optB88-vdW run on iridium ditelluride (space group C2/m), (001) surface, 9.0 Å film finished: DOS within ~0.2 eV of EF = 0.334 states/eV per atom
revPBE+D3 run on chalcopyrite copper indium diselenide (space group I-42d), (110) surface, 8.2 Å film finished: theoretical VBM–CBM gap = 0.73 eV [experiment: bulk CuInSe2 (I-42d): band gap = 1.04 eV (298 K)]
PBE+D3(BJ) run on germanium phosphide (space group C2/m), nanosheet, 1 layer finished: electron affinity χ = 3.96 eV
HSE06@PBE run on ordered AlAs0.5P0.5 (space group Pmc2_1) finished: theoretical VBM–CBM gap = 2.36 eV